reaction Al(dmap)Cl* → Al(dmap)* + Cl* on Al/Cu-terminated η2-CuAl(001) (axes b < c < a), dmap: 1-dimethylamino-2-propoxide; rev-vdW-DF2 (remark: this method missed its lab check; the saddle has no imaginary mode on a rigid slab); E_TS − E_IS, with the adsorbed reactant as initial state: 0.42 eV
amorphous In-Zn-O with In:Zn = 1:1, O atom (neighbours In at 2.02 Å (which has 5 O), In at 2.05 Å (5 O), Zn at 2.09 Å (5 O), Zn at 2.33 Å (5 O); 2.54 Å from the defect) at an O vacancy (charge +2; the missing O was bonded to 3 In and 1 Zn; nearest metals Zn at 1.8 Å, In at 2.5 Å, In at 2.7 Å, In at 2.7 Å and Zn at 3.0 Å); HSE06 ΔSCF on r2SCAN geometries (remark: not checked against measurements; a learned potential made the glass; includes a lasting rearrangement of the glass; without the cell's charged background, about 0.2 eV higher per unit of positive charge); ΔBE(O 1s) relative to the O mean in the defect-free film: -0.49 eV
decomposition of surface-bound CHCHO to surface-bound C2H2 and oxygen adatom on Ir(100); harmonic transition-state theory on r2SCAN+rVV10//rev-vdW-DF2 (remark: the same calculation in rev-vdW-DF2 missed its lab check on barriers); log10 of the forward rate coefficient in s⁻¹ at 200 °C: 3.0; log10 of the forward rate coefficient in s⁻¹ at 300 °C: 4.8; log10 of the forward rate coefficient in s⁻¹ at 400 °C: 6.0; log10 k_b (s⁻¹ per site, unit coverages) at 300 °C: 0.8
m-hafnium dioxide, C–La defect pair (C_O–La_Hf), charge +2, spin 1/2, on the O site with 3 Hf at a mean 2.08 Å, about C1 symmetry, nucleus: O with 1 C at 1.42 Å and 3 Hf at 2.21 to 2.34 Å, 1.42 Å from the atom with the most spin; r2SCAN on HSE06 geometries; ¹⁷O quadrupole coupling constant: -7.72 MHz; N↑ − N↓ in the atom's Voronoi cell: 0.083 electrons
w-aluminum nitride, Be–C defect pair (Be_Al–C_N), charge +1, spin 1/2, about Cs symmetry, nucleus: Be with 3 N at 1.68 to 1.71 Å and 1 C at 1.85 Å, part of the defect, 1.85 Å from the atom with the most spin; HSE06 hybrid DFT (remark: this charge is never the stable one); smallest in absolute value of the three ⁹Be principal hyperfine couplings: 0.26 MHz; ⁹Be hyperfine tensor principal value intermediate in absolute size: 2.13 MHz; ⁹Be hyperfine tensor principal value of greatest absolute size: 2.27 MHz
amorphous In-Zn-O with In:Zn = 1:5, O atom (neighbours Zn at 1.99 Å (which has 4 O), Zn at 2.00 Å (4 O), Zn at 2.06 Å (4 O), In at 2.08 Å (5 O)), defect-free, quenched sample 3, 1 eV broadening, energy scale calibrated to ZnO's measured peak; r2SCAN with half a core hole (remark: such values missed their lab check; a learned potential made the glass); oxygen K-edge photoabsorption onset (defined by σ reaching 0.25 Mb): 531.48 eV; E_centroid (O K-edge XAS, 528–548 eV): 538.58 eV; oxygen K-edge absorption peak energy (1st of 3 peaks): 535.1 eV; position of the 2nd of 3 oxygen K-edge absorption peaks: 537.9 eV; energy of the 3rd of 3 absorption maxima at the oxygen K edge: 546.4 eV
dissociation of SiH3N(C(CH3)(NCH3))(CH3)* into Me-amd* and SiH3* on Co/Si-terminated CoSi2(110), Me-amd: N,N'-dimethylacetamidinate; r2SCAN+rVV10//rev-vdW-DF2 (remark: not checked against measurements); reaction energy relative to isolated adsorbed species, without coadsorbate interactions: -1.79 eV
bilayer of SnSSe (S-Sn-Se from the bottom) sliding from AbC AcB to AbC BaC stacking, sites lettered from the bottom, anions in capitals; optB86b-vdW (remark: not checked against measurements); lattice const. (fixed to the 1L value): 3.751 Å; change in the electrostatic potential discontinuity, top-side minus bottom-side vacuum: -67.4 mV; switchable 2D polarization (half the absolute change in out-of-plane dipole moment per unit area): 0.298 pC/m
NH2 on fluorinated α-Al2O3(1-102) with a terminal F coverage of 8.2 nm⁻² and a bridging F coverage of 8.2 nm⁻², coverage 0.82 per nm², intact; r2SCAN+rVV10 (remark: the surface is metastable, as it has a lower form; a bond of the surface opens); Bader charge on the adsorbate (net, positive for electron loss): 0.02 e; change in vacuum level on adsorption: -1.93 eV; magnitude of the net Hirshfeld spin moment on the adsorbate: 0.87 μB
β-Si3N4(0001) functionalized with NH2 at 6.0/nm² and NH at 6.0/nm², gain peak (mostly the scissor of NH2 bonded to Si) in the infrared difference spectrum (after less before, reacting groups only, field normal to the surface, 20 cm-1 line width) of the step N-H* + HfI4 → N-HfI3* + HI, 1.5 nm² cell; r2SCAN+rVV10 (remark: such values missed their lab check in r2SCAN+rVV10; the product may have lower forms); band position (harmonic approximation): 1575 1/cm
α-cristobalite SiO2(101) with a single-silanol density of 4.9 nm⁻², band of the Mo-O stretch of O bonded to Mo (the higher in wavenumber of 2 such; one mode per cell) at the reacting site after the step O-SiMe3* + MoO2Cl2 → O-MoO2Cl* + SiMe3Cl (earlier: SiMe3(NMe2) binds at O-H and loses NMe2 as HNMe2), 1.6 nm² cell; GGA-PBEsol (remark: not checked against measurements; the product may have lower forms; rough, from few k-points); infrared intensity per cell, sum of the two in-plane polarizations: 30 km/mol
cubic Au (gold) [Fm-3m], B bound to a monovacancy, vacancies in equilibrium, under 1 bar each of B2H6 and H2, if no compound forms; r2SCAN meta-GGA (remark: not checked against measurements); common logarithm of the equilibrium B-to-host atom ratio in solid solution at 100 °C: -21.8; common logarithm of the equilibrium B-to-host atom ratio in solid solution at 400 °C: -9.3; common logarithm of the equilibrium B-to-host atom ratio in solid solution at 800 °C: -3.4
the reaction Mo((CH3)3CN)2(N(CH3)2)2* → Mo((CH3)3CN)2(CH3NCH2)(N(CH3)2)* + H* on Mo(321) precovered with 5.4 Al per nm², 1.67 nm² cell; harmonic transition-state theory on RPBE//rev-vdW-DF2 (remark: may be too fast, as any rise to the separated fragments isn't counted; the reactant is unbound in this method, so this means little); log10 of the forward rate coefficient in s⁻¹ at 200 °C: 9.6; log10 of the forward rate coefficient in s⁻¹ at 300 °C: 10.3; log10 of the forward rate coefficient in s⁻¹ at 400 °C: 10.8
4H-SiC [P63mc], Ag on Si's site, 4H polytype, hexagonal (h) Si site, charge -1, 2 unpaired electrons, no free-carrier scattering, 1e20 defects/cm³, averaged over directions; HSE06 (partly with r2SCAN force constants) + T-matrix and Boltzmann transport (remark: the same calculation in r2SCAN missed its lab check on dopants that give free carriers; the defect's scattering is probably a little low; leaves out scattering by the defect's spin or reorientation; may not be converged in the phonon mesh; rough, as its electronic state depends on the k-points; the force constants are rough); 300 K lattice thermal conductivity with phonon MFPs boundary-limited to 20 nm: 22.0 W/(m·K); 300 K lattice thermal conductivity with phonon MFPs boundary-limited to 100 nm: 39.9 W/(m·K); 300 K lattice thermal conductivity with phonon MFPs boundary-limited to 1000 nm: 57.9 W/(m·K)
Si–O bond cleavage in Si(OH)3-OH by F⁻ in aqueous solution, 2 further explicit waters, etchant at 1 mol/L, associative path; r2SCAN-D4/SMD//B3LYP-D4 (remark: this method missed its lab check; the change with temperature is unreliable); log10(k_Eyring/s⁻¹) per bond at 80 °C with 1 mol/L etchant: 3.7
uncovered (100) face of Si0.5Ge0.5, reconstructed into asymmetric dimers with primitive (2×2) periodicity, O atom (in C4H10AlO; bonded to C and Al, and to Si of the surface) of reacted AlMe2(OiPr) (split into C4H10AlO (on Ge and Si) and CH3 (on Si)), coverage 0.82 per nm²; r2SCAN ΔSCF on r2SCAN+rVV10 geometries (remark: its lab check passed, but had no case like this; one random arrangement of the alloy; other products may be lower); O 1s binding energy (referenced to the vacuum level of the adsorbate-free surface, calibrated to one measured line): 538.06 eV